Simulation summary

Within transition-state theory on r2SCAN+rVV10, tricarbonyl(trimethylenemethane)ruthenium adsorbed on a full inhibitor layer of 1-hexyne (bound by BuCCH → C6H9* + ½ H2; 6.1 per nm²) on bare copper(111) (1.48 nm² supercell, gas pressure 10 Pa) (remark: not checked against measurements; with estimated vibrations) is found to have a log₁₀ of the equilibrium fractional surface coverage of the undissociated molecule at 250 °C, reactions excluded of -11.5. Within HSE06 on r2SCAN+rVV10 geometries, paired La_Hf and V_O at the 180° DW on (100) in o-HfO2 (Pca2_1) (wall without tetragonal-mode reversal or polar-layer shift, moving with O kept inside its metal tetrahedron, one q = +1 complex per 51 Å² of wall, located at (0.5, 0, 0.5) and (0.25, -0.25, 0.25) in the non-polar parent cell, 3-fold O site) (remark: not checked against measurements; depends on the cell's width) is found to have a pristine-wall migration barrier for the same area of wall of 0.337 eV. Within RPBE//r2SCAN+rVV10, the reaction HF(g) → HF(surface, split or whole) on rearranged form of amorphous HfO2 with F, after adsorbing 1.7 HF per nm² (1.20 nm² cell) (remark: not checked against measurements; a rebuilt layer, which a real surface needn't reach; one patch of a glass that a learned potential made) is found to have a mean reaction energy between zero coverage and this coverage of -0.79 eV and an incremental reaction energy, averaged from 0.8 per nm² up to this coverage of -1.26 eV. the post-reaction complex of the ligand exchange MoO2Cl2 + AlH(CH3)2 → MoH(O)2Cl + Al(CH3)2Cl in the gas phase (in the singlet electronic state) was studied in ωB97M-V//ωB97X-D3(BJ) (remark: not checked against measurements), where its ΔH(298 K) relative to separated reactants equals -158.1 kJ/mol. antipolar orthorhombic (Pbca) Hf0.5Zr0.5O2 with Si on 6.25% of the cation sites (clamped to the polar phase's (111) plane at -1% biaxial strain, in its own lowest orientation, one quasi-random Hf15Zr15Si2O64 cell) was studied in HSE06 on r2SCAN+rVV10 geometries (remark: not checked against measurements), where its highest occupied electronic level measured from that of the polar Pca2_1 film, with energies lined up at the anions equals 0.13 eV and its CBM relative to the polar Pca21 film's CBM, anion-aligned equals -0.31 eV. the dipolar dissociation (DD) channel e⁻ + RuCl3 → Cl⁻ + [RuCl2]⁺ + e⁻ (gas phase) was studied in r2SCAN-D4//ωB97X-D3(BJ) (remark: not checked against measurements), where its 0 K thermochemical threshold energy equals 8.65 eV. Within r2SCAN+rVV10, tBuNH2 adsorbed on bare Mo(110) (coverage 0.89 per nm², intact) is found to have an E_def(surface) of 0.10 eV, an adsorbate preparation energy of 0.07 eV, an E_int between the deformed adsorbate and surface of -1.66 eV and an E_ads,nl (nonlocal dispersion part of the adsorption energy) of -0.46 eV. An O atom (bonded to 1 In and 2 Ga; 3.05 Å from the defect) at interstitial H (charge -1; as a hydroxyl; nearest metals Zn at 2.5 Å, In at 2.8 Å, Ga at 2.9 Å, In at 2.9 Å and Ga at 3.5 Å) in a-InGaZnO4 at a low density of 4.75 g/cm³ was studied in DFT-r2SCAN (remark: such values missed their lab check; a learned potential made the glass; it may ionize in a larger cell; metals trap two of the electrons, and in HSE06 such forms are almost never as stable as charge +1; includes a lasting rearrangement of the glass), where its ¹⁷O quadrupolar coupling constant C_Q equals 5.54 MHz and its quadrupole asymmetry parameter η equals 0.42. Within ωB97M-V//ωB97X-D3(BJ), gaseous TaO(OH)2⁻ (anion of: dihydroxooxotantalum) is found to have a ground-state spin multiplicity (2S + 1) of 1. the gas-phase dissociation HfCl2(OEt) → HfCl(OEt) + Cl was studied in ωB97M-V//ωB97X-D3(BJ) (remark: not checked against measurements; the spin-orbit correction may lower a closed shell slightly too much), where its bond dissociation energy at 0 K equals 5.03 eV. Within r2SCAN+rVV10//rev-vdW-DF2, the reaction SiH2SiH2* → 2 SiH2* on Si/Ti-terminated C54-TiSi2(131) (axes a < b < c) (remark: not checked against measurements) is found to have a ΔE of reaction with adsorbates at infinite separation of -1.10 eV. Zn and Hf co-doped wurtzite GaN (16.7% and 16.7% of cation sites, respectively) (0 GPa, Ga32Zn8Hf8N48 quasirandom supercell, single configuration) was studied in r2SCAN+rVV10, where its mass density ρ equals 7.006 g cm⁻³, its effective polar-mode frequency perpendicular to the c-axis equals 520 cm-1 and its c-axis effective polar phonon wavenumber equals 449 cm-1. Within one-shot HSE06 on r2SCAN+rVV10 orbitals and geometries, a free-standing (011) slab of nonpolar orthorhombic (Pbcn) ZrO2 with 8 cation layers (hkl in the 5.0 × 5.6 × 5.2 Å cell setting, 2 H2O/38 Å² adsorbed on each face) (remark: this method missed its lab check; the Pbcn crystal isn't quite a minimum; it may have no barrier to the lower form; sensitive to the arrangement of H; only metastable; the k-mesh can miss a band edge) is found to have an ionization energy (IE) from the bulk VBM to the mean vacuum level of the two faces of 7.97 eV. MgO in the rock-salt structure with Be occupying 4 of the 16 Mg sites in the cell (lowest arrangement found, stress-free, space group Pmn21, pseudocubic axes a ≤ b ≤ c, single domain at 0 K and fixed strain) was studied in DFT (LDA) (remark: the same calculation in r2SCAN+rVV10 missed its lab check; r2SCAN+rVV10 misses the rise in permittivity seen in real (Be,Mg)O films), where its isotropic average of the static dielectric tensor equals 8.54, its ε_a(0) equals 8.50, its static permittivity ε_b equals 8.50 and its static dielectric constant along c equals 8.62. zinc blende GaN with In on 16.7% of the cation sites (stress-free, one quasi-random Ga40In8N48 cell) was studied in r2SCAN+rVV10, where its CN_eff(Ga) equals 4.0, its mean bond length around Ga equals 1.953 Å, its CN_eff(In) equals 4.0, its mean bond length around In equals 2.122 Å, its CN_eff(N) equals 3.9 and its mean bond length around N equals 1.970 Å. gaseous P(SiH3)3 (name: tris(silyl)phosphine) was studied in PBE0-D3(BJ)//ωB97X-D3(BJ) (remark: not checked against measurements; the ion is at best metastable), where its adiabatic electron affinity (AEA) equals 0.02 eV and its vertical detachment energy of the anion equals 1.54 eV.